{"formula": "diffusion of Mn along the (11-24)[1-100] symmetric tilt GB in hcp Ru", "xc": "DFT (PBEsol)", "remark": "the same calculation in r2SCAN missed its lab check", "ΔE_sub of Mn relative to the most stable Mn state there [eV]": 0.11, "relative energy of the substitutional Mn–vacancy pair on Ru sites, referenced to the most stable Mn state there [eV]": 1.51, "relative energy of the Mn interstitial or interstitialcy, referenced to the most stable Mn state there [eV]": 0.00}